GeSe₂ glass, reaction Ge-Se + HF → Ge-F + H-Se of one molecule with one Ge-Se bond, at one 2.38 Å bond picked as typical, with the attacked Ge bonded to 4 Se, and the leaving Se to 2 Ge at an angle of 80° to the bond / transition-state theory on r²SCAN+rVV10 (remark: not checked against measurements; a learned potential made the glass; no tunnelling or back reaction) / log10 of the prefactor in s⁻¹ (including the zero-point term, 25 °C): 14.0 / log10 of the rate constant in s⁻¹ (once the molecule is beside the bond, 400 °C): 3.2 / log10 of the rate per bond in s⁻¹ (in equilibrium with the gas at 1 bar, 400 °C): -0.5 / log10 of the prefactor in s⁻¹ (including the zero-point term, 400 °C): 12.9 / log10 of the rate constant in s⁻¹ (once the molecule is beside the bond, 900 °C): 7.0 / log10 of the rate per bond in s⁻¹ (in equilibrium with the gas at 1 bar, 900 °C): 2.4
Ni(CH₂CHCH₂)₂* dissociation to Ni(CH₂CHCH₂)(CH₂CHCH)* and H* on the Ni/Si-terminated NiSi(111) surface at a preadsorbed Ni coverage of 7.8 nm⁻², 1.16 nm² cell / RPBE//rev-vdW-DF2 (remark: the barrier may be far too high, as the path may not begin at the reactant's lowest pose; a lower path, on which other bonds change too, may exist; it binds differently on the clean surface) / energy of the transition state less that on the clean surface, both relative to the gas: -0.46 eV